- α-cristobalite SiO2(101) surface with 4.9 single silanol groups per nm², band of the rock of SiH3 bonded to O (2 modes per cell) at the reacting site before the step O-SiH3* + H2O → O-SiH2(OH)* + H2 (earlier: SiH3(NiPr2) binds at O-H and loses NiPr2 as HNiPr2), computational cell 1.6 nm² in area: r2SCAN+rVV10 (remark: not checked against measurements) out-of-plane IR intensity per cell 7.5 km/mol
- NH2/H-terminated Si(100)-(2×1) (one of each per dimer, all NH2 on the same side of the dimer row), band of the rock of NH2 bonded to Si (3 modes per cell) at the reacting site before the step N-H* + SiMe3(NMe2) → N-SiMe3* + HNMe2, computational cell 1.2 nm² in area: rev-vdW-DF2 (remark: not checked against measurements) out-of-plane IR intensity per cell 1.5 km/mol